Simulation summary

Formula & Symmetry & Case & Functional & Remark & Activation energy for oxygen migration in all three dimensions by the vacancy mechanism, calculated with HSE06 [eV] \\
\hline
1:2 ordered perovskite Ta2MgBa3O9 & - & - & a search for hops corrected in HSE06 (with a learned potential, which alone relaxed some or all structures) & here with no correction for the supercell's size & 1.99 \\
ilmenite-type MnZnO3 & - & ion: O, by: vacancy, directions: 3 & a search for hops corrected in HSE06 (with a learned potential, which alone relaxed some or all structures) & - & 2.26 \\
rutile TiO2 & P42/mnm & - & HSE06 (on a learned potential's structures, which DFT didn't relax again where its forces were small, with any size correction from that potential's own relaxations, and in HSE06's lattice) & - & 1.12 \\
SnVO4 & I41md & ion: O, by: vacancy, directions: 3 & HSE06 (on a learned potential's structures, which DFT didn't relax again where its forces were small, with any size correction from that potential's own relaxations, and in HSE06's lattice) & here with no correction for the supercell's size & 0.51 \\